Y8Si (#123) by DFT-r2SCAN => highest magnetic moment on any atom 0.62 μ_B, volume magnetization μ0M 0.00 T, absolute value of the spin polarization at EF 0.00 %, energy advantage of parallel spin alignment over the best alternative arrangement -32 meV per magnetic atom
BaVS3 (#63) by r²SCAN+U+rVV10 => highest magnetic moment on any atom 1.02 μ_B, volume magnetization μ0M 0.00 T, energy advantage of parallel spin alignment over the best alternative arrangement -1 meV per magnetic atom